With optB88-vdW//rev-vdW-DF2, we obtain for the reaction Rh(CH2CHCHCH2)(Cp)* → Rh(CH2CHCHCH2)* + (Cp)* on Rh(111) (remark: the same calculation in rev-vdW-DF2 missed its lab check; an adsorbate's ring lies on the surface, and has nearly left its metal; the saddle has no imaginary mode on a rigid slab; the top lies below the separated reactants or products) a reaction barrier measured from the adsorbed reactant of -0.02 eV. With optB88-vdW//rev-vdW-DF2, we obtain for the reaction Ni(EtCp)2* → Ni(EtCp)* + (EtCp)* on Al/Ni-terminated NiAl(110) precovered with 21.9 Ni per nm² (A = 1.64 nm²) (remark: the same calculation in rev-vdW-DF2 missed its lab check on clean surfaces' barriers; the program warned about an electronic state; the path may rise further; only an estimate, as no saddle converged) a reaction barrier measured from the adsorbed reactant of 1.00 eV and an apparent activation barrier, referenced to the gas-phase reactant of -1.42 eV. Calculations on the reaction TiCp2(NH)* → TiCp(NH)* + (Cp)* on N/Ti-terminated TiN(100) with RPBE//rev-vdW-DF2 yield a reaction barrier measured from the adsorbed reactant of 0.14 eV. Calculations on the reaction Ni(CH2CHCH2)(Cp)* → Ni(CH2CHCH2)* + (Cp)* on Ni/Si-terminated NiSi(111) precovered with 3.5 CH3 per nm² (A = 1.16 nm²) with r2SCAN+rVV10//rev-vdW-DF2 (remark: the same calculation in rev-vdW-DF2 missed its lab check on clean surfaces' barriers; the layer rearranges into a higher form than its reference, and a lower one may exist; the barrier may be far too high, as the path may not begin at the reactant's lowest pose) yield a reaction barrier measured from the adsorbed reactant of 0.76 eV. With rev-vdW-DF2, we obtain for the reaction Cu(cyclo[CCHCHCHCH])(P(CH3)3)* → Cu(P(CH3)3)* + cyclo[CCHCHCHCH]* on Al/Cu-terminated θ-CuAl2(101) (remark: this method missed its lab check) a reaction barrier measured from the adsorbed reactant of 0.16 eV. Calculations on the transfer of one hydrogen atom from CH3OH* to the surface, leaving CH2OH*, on Ir(211) initially covered with 1.6 EtCp groups/nm² (A = 1.82 nm²) with rev-vdW-DF2 (remark: this method missed its lab check on clean surfaces' barriers; the barrier may be too high, as the path starts above the reactants' lowest state) yield a reaction barrier measured from the adsorbed reactant of 0.50 eV and a reverse barrier referenced to the products adsorbed separately of 1.21 eV. Calculations on the reaction Al(MeCp)I* → AlI* + (MeCp)* on Al-terminated D023-ZrAl3(110) with optB88-vdW//rev-vdW-DF2 (remark: the same calculation in rev-vdW-DF2 missed its lab check) yield a reaction barrier measured from the adsorbed reactant of 0.43 eV. Calculations on SiH(CH3)3(a) → SiH(CH3)2(a) + CH3(a) on Mo(110) precovered with 4.5 × 10¹⁴ N(CH3)2/cm² (A = 1.12 nm²) with rev-vdW-DF2 (remark: this method missed its lab check on clean surfaces' barriers; the layer rearranges into a higher form than its reference, and a lower one may exist; the barrier may be too low, as DFT didn't follow the whole path) yield a reaction barrier measured from the adsorbed reactant of 1.97 eV and an apparent activation barrier, referenced to the gas-phase reactant of 1.62 eV. With RPBE//rev-vdW-DF2, we obtain for the reaction Ru(PhEt)(chd)* → Ru(PhEt)* + chd* on Ru(10-15) precovered with 1.2 PhEt per nm² (1.69 nm² cell, PhEt: ethylbenzene, chd: 1,3-cyclohexadiene) (remark: an adsorbate's ring lies on the surface, and has nearly left its metal; close to its periodic image, so may depend on the cell's size) a reaction barrier measured from the adsorbed reactant of 0.35 eV. Calculations on SiHCl3* dissociation into SiCl3* and H* on Si-terminated TaSi2(10-12) with 6.5 preadsorbed I atoms per nm² (A = 1.53 nm²) with RPBE//rev-vdW-DF2 (remark: the surface itself rearranges; an adsorbed state may be short-lived; the barrier may be too high, as the path starts above the reactants' lowest state; the layer rearranges into a higher form than its reference, and a lower one may exist; the search may have missed a lower arrangement of the layer; the reactant is unbound in this method, so this means little) yield a reaction barrier measured from the adsorbed reactant of 4.24 eV. With r2SCAN+rVV10//rev-vdW-DF2, we obtain for the reaction NiO(iPr-dad)* → NiO* + iPr-dad* on Ni(111) (iPr-dad: 1,4-diisopropyl-1,4-diazabutadiene) (remark: the same calculation in rev-vdW-DF2 missed its lab check; its magnetic state may differ from rev-vdW-DF2's) a reaction barrier measured from the adsorbed reactant of 0.98 eV. With optB88-vdW//rev-vdW-DF2, we obtain for decomposition of adsorbed CNH2 to adsorbed NH2 and adsorbed atomic carbon on Si-terminated Mo5Si3(110) (remark: the same calculation in rev-vdW-DF2 missed its lab check) a reaction barrier measured from the adsorbed reactant of 1.80 eV.